DFT results

trigonal I6NbV in P-31m, No. 162, neutral vanadium interstitial, 24 atoms per supercell / HSE06+D3(BJ) / net magnetic moment of the simulation cell (spin only): 7 μB / maximum site-projected spin moment: 2.804 μB